Compound  Space group  System  Functional  Result
intermetallic Co$_3$Pt$_2$Al  P2/m  Zn$_\text{Pt}$ center (site 1 of 3), 25% Zn  WC  density of states within about 0.4 eV of the Fermi level 1.173 states/eV per atom; spin polarisation near the Fermi level -63.68 %; net spin moment of the cell 8.941 μB; largest spin moment on one atom 1.454 μB
Ru3HgB  Pm-3m  -  MS2  density of states within about 0.4 eV of the Fermi level 0.767 states/eV per atom; spin polarisation near the Fermi level 1.97 %; largest spin moment on one atom 0.561 μB
ZrTiGe2Si2  C2  Al substituting for Si (10-fold site), 12.5% Al  DFT (PBEsol)  density of states within about 0.4 eV of the Fermi level 0.392 states/eV per atom
ordered Sn$_{0.25}$Ge$_{0.75}$  P6$_3$mc  Al$_\text{Sn}$ center, 25% Al  DFT (PBEsol)  density of states within about 0.4 eV of the Fermi level 0.169 states/eV per atom